Simulation summary

At the r2SCAN+rVV10 level, rock-salt BaO shows a shear modulus of elasticity of 38 GPa and a modulus of elasticity of 99 GPa. As measured, BaO (Fm-3m) has a shear modulus of 36 GPa (cubic, single crystal, 298 K, Hill average from single-crystal moduli).